Computed values

| formula | symmetry | system | method | result |
|---|---|---|---|---|
| MoSTe | R3m | atomically thin sheet, 4L | PBE+D3(BJ) | average nearest-neighbor distance 2.516 Å; thickness between the outermost atoms 22.69 Å; average interlayer distance d 6.433 Å |
| ordered Mg0.5Zn0.5O | C2/m | (0 1 0)-oriented surface, thickness t = 6.0 Å | PBEsol | average nearest-neighbor distance 1.990 Å; extent of the slab's atomic coordinates along the surface normal 4.726 Å; minimum nearest-neighbour distance 1.964 Å |
| cesium | - | film, in (110) orientation,, about 8 Å thick, with cadmium in place of the outermost cesium | PBEsol | average nearest-neighbor distance 3.617 Å; thickness between the outermost atoms 2.983 Å; substituent–host NN distance in the slab 4.885 Å |
| Ru-Ir compound RuIr | P4/mmm | (1 1 0)-oriented surface, thickness t = 7.6 Å | PBEsol | average nearest-neighbor distance 2.577 Å; extent of the slab's atomic coordinates along the surface normal 5.544 Å; minimum nearest-neighbour distance 2.568 Å |
| ReCoP | Pnma | (010) surface, 5.6 Å film | PBEsol | average nearest-neighbor distance 2.248 Å; extent of the slab's atomic coordinates along the surface normal 3.927 Å; minimum nearest-neighbour distance 2.185 Å |
| orthorhombic platinum silicide | Pnma | (1 0 0)-oriented surface, thickness t = 5.7 Å | PBE | average nearest-neighbor distance 2.390 Å; extent of the slab's atomic coordinates along the surface normal 4.610 Å; minimum nearest-neighbour distance 2.372 Å |
| ordered W0.5Mo0.5GeSi | Cm | (0 1 0)-oriented surface, thickness t = 6.6 Å | PBE | average nearest-neighbor distance 2.581 Å; extent of the slab's atomic coordinates along the surface normal 5.160 Å; minimum nearest-neighbour distance 2.530 Å |
| Hf-Pd compound Hf2Pd | - | film, in (100) orientation,, about 8 Å thick, with mercury in place of the outermost palladium | PBEsol | average nearest-neighbor distance 2.841 Å; thickness between the outermost atoms 6.770 Å; substituent–host NN distance in the slab 2.985 Å |
| W-Mo compound W4Mo3 | I4/mmm | (0 0 1)-oriented surface, thickness t = 11.0 Å | r2SCAN | average nearest-neighbor distance 2.673 Å; extent of the slab's atomic coordinates along the surface normal 9.125 Å; minimum nearest-neighbour distance 2.630 Å |
| C40 niobium disilicide | - | (0001)-oriented surface, thickness t = 4.4 Å | r2SCAN | average nearest-neighbor distance 2.568 Å; extent of the slab's atomic coordinates along the surface normal 2.289 Å; minimum nearest-neighbour distance 2.565 Å |
| Ru-Co compound RuCo2 | - | film, in (100) orientation,, approximately 9 Å in thickness, {10-12}-oriented in the parent hexagonal frame, iridium in place of the outermost cobalt | PBEsol | average nearest-neighbor distance 2.456 Å; thickness between the outermost atoms 7.891 Å; substituent–host NN distance in the slab 2.471 Å |
| manganese cobalt antimonide (MnCoSb4) | P2/m | (1 1 0)-oriented surface, thickness t = 8.6 Å | PBEsol | average nearest-neighbor distance 2.473 Å; extent of the slab's atomic coordinates along the surface normal 6.696 Å; minimum nearest-neighbour distance 2.418 Å |
| delta-Ni2Al3 | P-3m1 | (0001)-oriented surface, thickness t = 14.6 Å | PBEsol | average nearest-neighbor distance 2.415 Å; extent of the slab's atomic coordinates along the surface normal 13.07 Å; minimum nearest-neighbour distance 2.406 Å |
| rhombohedral bismuth | R-3m | (11-20)-oriented surface, thickness t = 13.7 Å | PBE | average nearest-neighbor distance 3.053 Å; extent of the slab's atomic coordinates along the surface normal 11.27 Å; minimum nearest-neighbour distance 3.042 Å |
| 2H-tantalum disulfide | - | atomically thin sheet, 4L | PBE+D3(BJ) | average nearest-neighbor distance 2.469 Å; thickness between the outermost atoms 20.76 Å; average interlayer distance d 5.871 Å |
| cuprite (cuprous oxide) | - | (1 1 1)-oriented surface, thickness t = 7.3 Å | PBEsol | average nearest-neighbor distance 1.830 Å; extent of the slab's atomic coordinates along the surface normal 6.177 Å; minimum nearest-neighbour distance 1.813 Å |
| FeCo2 | P-3m1 | (0001) surface, 18.5 Å film | PBE | average nearest-neighbor distance 2.496 Å; extent of the slab's atomic coordinates along the surface normal 16.46 Å; minimum nearest-neighbour distance 2.480 Å |
| Co2B | I4/mcm | (101) surface, 7.9 Å film | PBEsol | average nearest-neighbor distance 2.054 Å; extent of the slab's atomic coordinates along the surface normal 6.744 Å; minimum nearest-neighbour distance 2.015 Å |
| LiC | Immm | (010) surface, 4.8 Å film | PBEsol | average nearest-neighbor distance 1.683 Å; extent of the slab's atomic coordinates along the surface normal 3.141 Å; minimum nearest-neighbour distance 1.259 Å |
| ordered GeSb2S1.5Te2.5 | Pm | atomically thin sheet, 1L nanosheet | rev-vdW-DF2 | average nearest-neighbor distance 2.771 Å; thickness between the outermost atoms 11.57 Å; unit-cell parameter a 4.096 Å; unit cell dimension b 6.937 Å |
| ordered Ta0.5Nb0.5P | Imm2 | (1 0 0)-oriented surface, thickness t = 9.9 Å | PBEsol | average nearest-neighbor distance 2.466 Å; extent of the slab's atomic coordinates along the surface normal 8.401 Å; minimum nearest-neighbour distance 2.385 Å |
| FeCo2Se4 | C2/m | (001) surface, 16.1 Å film | PBE | average nearest-neighbor distance 2.308 Å; extent of the slab's atomic coordinates along the surface normal 15.06 Å; minimum nearest-neighbour distance 2.205 Å |
| ordered InTe0.25S0.75 | - | atomically thin sheet | PBE | average nearest-neighbor distance 2.592 Å; thickness between the outermost atoms 5.514 Å; unit-cell parameter a 4.029 Å; unit cell dimension b 6.933 Å; mean interatomic distance between tellurium and its 3 nearest neighbouring atoms 2.824 Å; mean interatomic distance between sulfur and its 3 nearest neighbouring atoms 2.566 Å |
| ordered Cd0.2Zn0.8S | R3m | (11-20)-oriented surface, thickness t = 7.7 Å | PBEsol | average nearest-neighbor distance 2.289 Å; extent of the slab's atomic coordinates along the surface normal 6.594 Å; minimum nearest-neighbour distance 2.238 Å |
| rubidium osmium bromide (Rb2OsBr6) | Fm-3m | (1 1 1)-oriented surface, thickness t = 11.9 Å | PBEsol | average nearest-neighbor distance 2.718 Å; extent of the slab's atomic coordinates along the surface normal 8.844 Å; minimum nearest-neighbour distance 2.475 Å |
| PbCrO4 | Cmmm | (010) surface, 6.7 Å film | PBEsol | average nearest-neighbor distance 1.949 Å; extent of the slab's atomic coordinates along the surface normal 5.852 Å; minimum nearest-neighbour distance 1.830 Å |
| In3NAs2 | Imm2 | (1 0 0)-oriented surface, thickness t = 4.0 Å | PBEsol | average nearest-neighbor distance 2.248 Å; extent of the slab's atomic coordinates along the surface normal 3.156 Å; minimum nearest-neighbour distance 2.065 Å |
| lanthanum iron silicide (LaFeSi) | P4/nmm | (1 0 0)-oriented surface, thickness t = 4.0 Å | PBEsol | average nearest-neighbor distance 2.379 Å; extent of the slab's atomic coordinates along the surface normal 2.198 Å; minimum nearest-neighbour distance 2.332 Å |
| Zn2PBr | R3m | atomically thin sheet, 2L | PBE+D3(BJ) | average nearest-neighbor distance 2.364 Å; thickness between the outermost atoms 10.45 Å; average interlayer distance d 6.815 Å |
| cupric oxide | P42/mmc | (1 0 1)-oriented surface, thickness t = 7.6 Å | PBEsol | average nearest-neighbor distance 1.855 Å; extent of the slab's atomic coordinates along the surface normal 6.066 Å; minimum nearest-neighbour distance 1.820 Å |
| Ru-Co compound Ru3Co4 | C2/m | (1 0 0)-oriented surface, thickness t = 8.2 Å | LDA | average nearest-neighbor distance 2.399 Å; extent of the slab's atomic coordinates along the surface normal 7.372 Å; minimum nearest-neighbour distance 2.357 Å |
| TaNbC | P3m1 | (11-20) surface, 4.7 Å film | PBE | average nearest-neighbor distance 2.106 Å; extent of the slab's atomic coordinates along the surface normal 3.003 Å; minimum nearest-neighbour distance 2.073 Å |